DFT results

r2SCAN predicts that CsLi6TaO6 [R-3m] has a mean electron mass of 2.20 electron masses.

r2SCAN+rVV10 predicts that C₁₆H₈Cl₂N₆NiO₄ [P1̄] has a mean electron mass of 5.60 electron masses.

r2SCAN+rVV10 predicts that EuPRbS₄ [P2₁/m] has a mean electron mass of 0.83 electron masses.

r2SCAN gives B₂CsH₈Tl [R3̄m] a mean electron mass of 1.20 electron masses.

r2SCAN gives CuInTi4Se8 [R3m] a mean electron mass of 6.70 electron masses.

r2SCAN+U predicts that FeAsO4 [P-1] has a mean electron mass of 25.00 electron masses.

r2SCAN gives ordered Cd₀.₂₅Zn₀.₇₅S [P4̄3m] a mean electron mass of 0.20 electron masses.

r2SCAN predicts that HoErY2N4 [P2/m] has a mean electron mass of 0.21 electron masses.

r2SCAN+U+rVV10 gives the cobalt vanadium bromide CoVBr₆ [C2/m] a mean electron mass of 3.80 electron masses.

r2SCAN+U+rVV10 gives the rubidium manganese bromide Rb₃Mn₂Br₇ [I4/mmm] a mean electron mass of 0.42 electron masses.

r2SCAN+rVV10 gives tristrontium diarsenide (Sr₃As₂) [Pnma] a mean electron mass of 0.28 electron masses.

r2SCAN+U gives FKNiO₄S [Pna2₁] a mean electron mass of 2.90 electron masses.

r2SCAN+rVV10 gives Sr2LaInSe5 [Cmc21] a mean electron mass of 0.27 electron masses.

r2SCAN gives the rubidium mercury vanadium oxide Rb₂HgV₂O₇ [R3̄m] a mean electron mass of 2.00 electron masses.

r2SCAN predicts that Ba2Eu2ZnPtO8 [Pnma] has a mean electron mass of 27.00 electron masses.

r2SCAN gives CCe₂N₂O₂ [P6₃/mmc] a mean electron mass of 6.50 electron masses.